Simulation summary

C2Sc2Ta [C2/c], (001)-plane biaxial strain: -3%, cell clamped out of plane by HSE06 hybrid DFT → N(E) within ~0.2 eV of EF 0.245 states/eV per atom, E_strained − E_unstrained 33.05 meV/atom, half-trace of the in-plane stress tensor (compression negative) -13.11 GPa
B4HfZr [P6/mmm], (10-10) in-plane biaxial strain of -3% by HSE06 hybrid DFT → N(E) within ~0.2 eV of EF 0.088 states/eV per atom, E_strained − E_unstrained 38.98 meV/atom, half-trace of the in-plane stress tensor (compression negative) -21.81 GPa
CaMgCo4 [F-43m], +0.75% uniaxial strain along [001] by DFT (PBEsol) → N(E) within ~0.2 eV of EF 1.220 states/eV per atom, near-EF spin polarization -73.83 %, maximum atom-resolved spin moment 1.483 Bohr magnetons, magnetocrystalline anisotropy energy (positive for an easy axis) 0.012 meV/atom, MCA energy density (+ easy axis, − easy plane) 0.134 MJ/m³, orbital magnetic moment of the most magnetic element 0.096 Bohr magnetons
TaB2 (tantalum diboride) [R-3m] by WC → N(E) within ~0.2 eV of EF 0.108 states/eV per atom
NbS5SeSn2 [P3m1], -2.25% [11-20] uniaxial strain by r2SCAN meta-GGA → N(E) within ~0.2 eV of EF 0.251 states/eV per atom
Hf3S5Te [P3m1] by rev-vdW-DF2 → N(E) within ~0.2 eV of EF 0.211 states/eV per atom
Fe2Ni3Pd3 [Pmmm] by HISS (remark: doubtful: it relaxed to a cell whose proportions differ from the given one's by over 8%) → N(E) within ~0.2 eV of EF 0.240 states/eV per atom, near-EF spin polarization -11.57 %, maximum atom-resolved spin moment 3.637 Bohr magnetons
CeFeGe2 [Cmcm] by r2SCAN meta-GGA → N(E) within ~0.2 eV of EF 1.234 states/eV per atom